Calculated properties

| Formula | Space group | Theory | Calculated smallest direct band-gap energy Eg,dir [eV] | Calculated band gap in the presence of spin-orbit coupling [eV] |
|---|---|---|---|---|
| MgZnGeO4 | P4_122 | HSE06 | 4.17 | 4.16 |